First-principles data

Calculations on LaPdAl5 (space group P4/mmm) with LDA+U yield a density of states N(E) averaged over approximately E_F ± 0.2 eV of 0.406 states/eV per atom.
With rev-vdW-DF2, we obtain for YIrGe2 (space group Cmcm) a density of states N(E) averaged over approximately E_F ± 0.2 eV of 0.433 states/eV per atom.
Calculations on ZnMnSi (space group P4/nmm) with MS2 (remark: not the ground state) yield a density of states N(E) averaged over approximately E_F ± 0.2 eV of 0.488 states/eV per atom, an electron spin polarization in an energy window around E_F of -22.07 % and a highest spin moment of any atom of 2.118 Bohr magnetons.
With r²SCAN+SOC, we obtain for FePt6Zn (space group P4/mmm) a density of states N(E) averaged over approximately E_F ± 0.2 eV of 0.702 states/eV per atom, a highest spin moment of any atom of 3.459 Bohr magnetons and a maximum magnitude of the site-projected orbital moment of 0.049 Bohr magnetons.